Calculated properties

When the reaction N2O* → N2* + O* on Rh(111) precovered with 3.0 PF3 per nm² (1.01 nm² cell) is calculated with RPBE//rev-vdW-DF2 (remark: not checked against measurements), the reaction energy at infinite separation of the adsorbed species is -2.24 eV.